Computed values

HSE06-D3(BJ)//r2SCAN+rVV10 predicts that the etch step (*Ge)2(*GeH)Ge(OH) + H2O(g) → (*Ge)2Ge(OH)2 + *GeH2 (H2O breaking the Ge-Ge dimer bond) on Ge(100)(2×1) with two H atoms per dimer (one on each Ge) (supercell cross-section 1.28 nm²) (remark: its k-points omit Γ, so the gap may be too wide) has a computed gap of the thin slab with its surface states (before the step) of 1.75 eV, a highest occupied level of the slab (before the step, relative to vacuum) of -5.12 eV, a lowest unoccupied level of the slab (before the step, relative to vacuum) of -3.37 eV, a computed gap of the thin slab with its surface states (at the transition state) of 1.78 eV and a computed gap of the thin slab with its surface states (with the products adsorbed) of 1.83 eV.
HSE06-D3(BJ)//r2SCAN+rVV10 gives the reaction Ge-O-H* + SiH3(NiPr2) → Ge-O-SiH3* + HNiPr2 (next cycle's ligand exchange; following O-H* + GeCl4 → O-GeCl3* + HCl and then O-GeCl3* + H2O → O-GeCl2(OH)* + HCl and then O-GeCl2(OH)* + H2O → O-GeCl(OH)2* + HCl and then O-GeCl(OH)2* + H2O → O-Ge(OH)3* + HCl; the grafted Ge is bonded to one O of the surface) on low-cristobalite SiO<sub>2</sub>(101) carrying 4.9 single (Q³) SiOH groups per 100 Å² (slab area 1.63 nm² per cell) (remark: the saddle covers only a later part of the step) a computed gap of the thin slab with its surface states (at the transition state) of 6.42 eV.
r2SCAN+rVV10 predicts that the etch step (*N)3SiF + FNO(g) → (*N)2SiF2 + *N(NO) (FNO breaking the Si-N back bond) on amorphous Si3N4 with 4.3 F and 4.3 NH per nm² (at the Si that starts bonded to F at 1.58, N at 1.73, N at 1.77 and N at 1.80 Å, whose 1.77 Å bond breaks, 1.16 nm² cell) (remark: its edge-sharing tetrahedra may be unusually reactive; one patch of a glass that a learned potential made; one site of one small amorphous model; the surface is metastable, as it has a lower form) has a computed gap of the thin slab with its surface states (with the products adsorbed) of 2.85 eV.
HSE06-D3(BJ)//r2SCAN+rVV10 predicts that the etch step (*Si)2(*SiCl)SiCl + HCl(g) → (*Si)(*SiCl)SiCl2 + *SiH (HCl breaking the Si-Si back bond; doped with As; As in place of a subsurface Si, two bonds from the site) on Si(100)(2×1) with two Cl atoms per dimer (one on each Si) (supercell cross-section 1.18 nm²) (remark: a state is metallic, and so sensitive to the k-mesh; its electronic state is in doubt; its k-points omit Γ, so the gap may be too wide) has a computed gap of the thin slab with its surface states (before the step) of 0.00 eV.